TaNbCu2Al2 (Amm2), (001) surface by r²SCAN → surface energy per unit area 2.43 J/m2
YRh5 (P6/mmm), (11-21) surface by r²SCAN → E_vac − EF 4.51 eV